CoCsF3 (P63/mmc) by DFT (r2SCAN) (remark: doubtful: the run may have ended in a false, metastable or unconverged electronic or spin state) => E_form -2.54 eV atom⁻¹